Computed values

1. Hf2Zr5NbN8 (P2/m), neutral antisite zirconium on the hafnium sublattice, 32-atom cell, chemical potentials of the pure elements: r²SCAN formation energy -0.1 eV
2. SnSi3O8 (P-4m2): LAK (remark: doubtful: it includes the strain energy of another functional's geometry) formation energy referenced to the Fd-3m phases of SiO2 and SnO2 34.55 meV/atom
3. Al5P4Sb (I-4): rev-vdW-DF2 theoretical bandgap energy 1.4 eV
4. Sr2Ir3AgSn4 (P-4m2), substitutional copper on the silver site, substitution level 1/4: PBEsol near-Fermi-level density of states (DOS, window half-width ≈ 0.4 eV) 0.601 states/eV per atom
5. UO2F2, H substituting for F in a sheet, 1 in 14: HSE06 (remark: doubtful: it includes the strain energy of another functional's geometry) substitution energy E_sub 4.6 eV
6. Ag2HgGeTeS3 (P1): PBE0 theoretical bandgap energy 2.0 eV
7. MoRhP (Pnma), neutral missing rhodium atom, 24-atom supercell: r²SCAN near-Fermi-level density of states (DOS, window half-width ≈ 0.4 eV) 0.517 states/eV per atom
8. CaPdPtAu4 (I-4m2): HSE06 bulk modulus B 126 GPa
9. Ga6PAs5 (Pm), substitutional bismuth on the arsenic site (site 3 of 5), substitution level 1/10: r²SCAN substitution energy E_sub 1.5 eV
10. CaLaAgSi3 (Fmmm), neutral interstitial silicon, 24-atom supercell: r²SCAN near-Fermi-level density of states (DOS, window half-width ≈ 0.4 eV) 0.370 states/eV per atom
11. TaPd8 (I4/mmm), (100) surface, 8.2 Å film: v2-sregTM work function Φ 4.8 eV
12. RhCu5 (Cmmm): r²SCAN mean atomic volume 12 Å3/atom
13. La2AgCu3Al4 (P-4m2), neutral La-on-Al antisite (site 1 of 3), 30-atom cell: MS-B86bl near-Fermi-level density of states (DOS, window half-width ≈ 0.4 eV) 0.607 states/eV per atom
14. ordered Ga0.25Al0.75P0.5As0.5 (Amm2), substitutional antimony on the arsenic site, substitution level 1/8: r²SCAN lattice parameter a 3.962 angstrom, lattice constant b 7.918 angstrom, cell length c 11.20 angstrom, doped-site bond distance d_avg, averaged over the 4 nearest neighbours 2.585 angstrom, per-atom volume change ΔV/V_0 1.633 %
15. MgGa3 (Pm-3m): HSE06 near-Fermi-level density of states (DOS, window half-width ≈ 0.2 eV) 0.308 states/eV per atom, average Fermi velocity 14.22 10⁵ m/s
16. Ti5Rh3 (P63/mcm), substitutional molybdenum on the titanium site (8-fold site), substitution level 1/20: MS-PBEl (remark: doubtful: it includes the strain energy of another functional's geometry) substitution energy E_sub 0.7 eV